When CoMnVN3 in Cm is calculated with DFT-r2SCAN, the mass density is 5.09 g/cc and the cohesive energy is 5.07 eV per atom. We ran DFT-r2SCAN on NiNb4S8 in P6_3/mmc and found that its mass density is 4.91 g/cc, its signed distance to the hull of all other phases (positive above) is -8 meV atom⁻¹, its cohesive energy is 5.36 eV per atom and its N(E_F) is 0.31 per eV per atom. We ran DFT-r2SCAN on Li4Cu2NiO5 in Pmmm and found that its mass density is 4.00 g/cc and its cohesive energy is 4.19 eV per atom. We ran DFT-PBE on TiNbV4 in F-43m and found that its mass density is 6.34 g/cc, its signed distance to the hull of all other phases (positive above) is 42 meV atom⁻¹, its cohesive energy is 5.62 eV per atom and its N(E_F) is 2.29 per eV per atom. When Er2HgSb2 in P4/nmm (spin polarization neglected) is calculated with DFT-r2SCAN, the mass density is 9.23 g/cc and the N(E_F) is 0.221 per eV per atom. We ran DFT-r2SCAN on YSc3Ge in I4/mmm and found that its mass density is 4.12 g/cc, its signed distance to the hull of all other phases (positive above) is 69 meV atom⁻¹, its cohesive energy is 4.46 eV per atom and its N(E_F) is 1.14 per eV per atom. When K2MnO4 in C2/m is calculated with r2SCAN+U+rVV10, the mass density is 2.90 g/cc and the signed distance to the hull of all other phases (positive above) is 17 meV atom⁻¹. Experimentally, K2MnO4 (Pnma) has a density of 2.8 g/cm³ (296 K). When KMn3O6 in P21/m is calculated with DFT-r2SCAN, the mass density is 3.57 g/cc, the signed distance to the hull of all other phases (positive above) is 10 meV atom⁻¹ and the cohesive energy is 4.83 eV per atom.